- hafnium indium carbide MAX phase, Sn<sub>In</sub>, 12.5% Sn-doped, at a (0001) biaxial strain of +1.5% (ordered structure's axes): PW91 density of states within about 0.4 eV of the Fermi level 0.267 states/eV per atom
- CaCu5-type Cu<sub>5</sub>La, Au<sub>Cu</sub> (8-fold site), 10% Au-doped: r²SCAN density of states within about 0.4 eV of the Fermi level 0.566 states/eV per atom
- CLaPZn<sub>2</sub> (space group No. 99): PBE (remark: doubtful) density of states within about 0.4 eV of the Fermi level 0.147 states/eV per atom
- WReS4 (space group C2/m): r2SCAN+D3(BJ) density of states within about 0.4 eV of the Fermi level 0.405 states/eV per atom
- AsIn<sub>2</sub>N (space group No. 160): PBEsol density of states within about 0.4 eV of the Fermi level 0.186 states/eV per atom
- Li6CoCl8 (space group I4/mmm), Ni substituting for Li, 1 in 12: PBEsol (remark: doubtful) density of states within about 0.4 eV of the Fermi level 0.326 states/eV per atom, spin polarisation near the Fermi level -99.17 %
- W2MoN3 (space group P3m1): RPBE density of states within about 0.4 eV of the Fermi level 0.685 states/eV per atom
- N<sub>3</sub>NbTiZr (space group No. 44): PBEsol density of states within about 0.4 eV of the Fermi level 0.403 states/eV per atom